Simulation summary

Ti2C (space group I4_1/amd), Sb(Ti), on 1 of 16 sublattice sites; r2SCAN; energy of substitution 3.24 eV
TiTe2 (space group P6_3mc); PBEsol+DMFT; max. long-lived d moment (PM state) 0.126 μ_B; max. d-shell μ_inst 1.541 μ_B; quasiparticle mass enhancement 1.153
delafossite PdCoO2 (space group R-3m); optPBE-vdW; density of states within about 0.4 eV of the Fermi energy 0.283 states/eV per atom
Pt4SSe4Te3 (space group P1); rVV10; a-axis lattice constant 3.913 angstrom; length of lattice vector b 6.743 angstrom; c 11.40 angstrom
(100) FeIr2Rh surface (space group I4/mmm), t_film = 7.6 Å; r2SCAN+rVV10; surface energy γ 3.28 J/m2
Sc6Zr2Ag (space group P-62m), (10-10) surface, 21.8 Å film; PBEsol; surface energy γ 1.61 J/m2
stannite Cu2ZnSnSe4, C(Se), on 1 of 16 sublattice sites; HSE06 (remark: doubtful: it includes the strain energy of another functional's geometry); energy of substitution 5.26 eV
ZrSnSe4 (space group Cmc2_1), P(Se) (site 4 of 4), on 1 of 24 sublattice sites; HSE06+D3(BJ); theoretical widest band gap in the vicinity of the Fermi level 0.763 eV; theoretical HOMO-LUMO energy gap ΔE_HL 0.000 eV
La4Sc4Ge4CN (space group Cmmm); r2SCAN; calculated density 5.511 g/cm³; avg. NN distance r_NN 2.561 angstrom; a-axis lattice constant 6.294 angstrom; length of lattice vector b 16.00 angstrom; c 6.294 angstrom; N–neighbour distance averaged over the 4 closest atoms 2.212 angstrom
W2Au10Zn3Pd (space group Amm2); PBEsol; theoretical band-gap energy 0.00 eV
(111) Fe3As surface (space group Pm-3m), t_film = 8.3 Å; PBEsol; avg. NN distance r_NN 2.486 angstrom; extent of the slab's atomic coordinates along the surface normal 6.603 angstrom; separation of the closest pair of atoms 2.468 angstrom
(110) Au4Ag3Al surface (space group P4/mmm), t_film = 4.2 Å; r2SCAN; electron work function 4.70 eV
rutile MoO2 (space group P4_2/mnm); HSE06; density of states within about 0.2 eV of the Fermi energy 0.234 states/eV per atom
TaWMo3N5 (space group P3m1), neutral Ta(W), 40-atom host supercell; r2SCAN; average outward relaxation of the first-neighbor shell around the defect 0.018 angstrom; largest atomic shift in the host crystal 0.075 angstrom
(100) BaPd2GaSb surface (space group P4/nmm), t_film = 6.9 Å; r2SCAN; density of states within about 0.2 eV of the Fermi energy 0.806 states/eV per atom
W2Ir5Pt (space group Amm2), Rh(Ir) (site 2 of 3), on 1 of 20 sublattice sites; HSE06; density of states within about 0.4 eV of the Fermi energy 0.484 states/eV per atom
KAs4O6Br (space group P6/mmm), Sn(As), on 1 of 12 sublattice sites; DD-RSH-CAM; theoretical HOMO-LUMO energy gap ΔE_HL 2.449 eV; net spin magnetic moment per cell 1 μ_B; largest on-site spin moment 0.161 μ_B
(11-20) PtNi2Cu3 surface (space group P3m1), t_film = 6.5 Å; HISS; magnetic moment per atom 0.37 μ_B/atom
InGaAlSb3 (space group Pm), Zn(Al) (site 2 of 2), on 1 of 4 sublattice sites; r2SCAN; a-axis lattice constant 7.652 angstrom; length of lattice vector b 4.423 angstrom; c 10.95 angstrom; mean distance between the dopant and its 4 nearest neighbours 2.647 angstrom; ΔV_atom/V_atom -0.754 %
(010) Ba3MoO6 surface (space group C2/m), t_film = 6.0 Å; r2SCAN+D3(BJ); theoretical E_g^dir 2.944 eV
Cd2SeTe (space group Cm), Zn(Cd) (site 3 of 4), on 1 of 16 sublattice sites; PBEsol; theoretical widest band gap in the vicinity of the Fermi level 0.408 eV; theoretical HOMO-LUMO energy gap ΔE_HL 0.408 eV
Rb2CuCl2Br2 (space group P2_1/c), Ga(Cu), on 1 of 4 sublattice sites; PBEsol (remark: doubtful); net spin magnetic moment per cell 0.000 μ_B; largest on-site spin moment 0.000 μ_B
BaIr2 (space group P4_332), Cu(Ir), on 1 of 16 sublattice sites; r2SCAN+SOC; density of states within about 0.4 eV of the Fermi energy 0.580 states/eV per atom
(010) In5NP2As2 surface (space group Cm), t_film = 8.2 Å; HSE06; theoretical E_g^dir 1.530 eV
Pt4S3Se5 (space group Pm), two-dimensional (2D) nanosheet, 1L; vdW-DF-cx (remark: doubtful: it includes the strain energy of another functional's geometry); formation energy -0.27 eV atom⁻¹
Zr2TiN (space group Immm); PET-OMAD-S (machine-learned potential); bulk modulus 127 GPa
Rb2MgZnF6 (space group P4/mmm), neutral Rb vacancy, 30-atom cell, from the pure elements; PBEsol; defect formation enthalpy ΔH_f 6.22 eV
Co3Pt3Ni (space group R3m), (11-20) surface, 6.6 Å film; r2SCAN; surface energy γ 2.05 J/m2
Ti2NbCo3 (space group Imma); r2SCAN; a-axis lattice constant 4.068 angstrom; length of lattice vector b 6.570 angstrom; c 11.75 angstrom
Co2Al2Ge (space group P-3m1), neutral v(Ge), 30-atom host supercell; PBEsol; density of states within about 0.4 eV of the Fermi energy 0.711 states/eV per atom; spin polarization near the Fermi level -11.11 %; net spin magnetic moment per cell 2.501 μ_B; largest on-site spin moment 0.376 μ_B
Ta14AuS2 (space group R-3); r2SCAN+SOC; density of states within about 0.4 eV of the Fermi energy 0.630 states/eV per atom
(100) paramontroseite VO2 surface, t_film = 4.6 Å; HSE06 (remark: doubtful: it includes the strain energy of another functional's geometry); surface energy γ 0.45 J/m2